DFT results

Task: estimate the HSE06 result for LiYMo₆S₈ (P1̄).
Answer: calculated band gap 1.34 eV

Task: estimate the r²SCAN result for La₃CuO₂S₃ (Pnma).
Answer: density 5.81 g/cm³, energy above competing phases -13 meV/atom and cohesive energy 6.05 eV/atom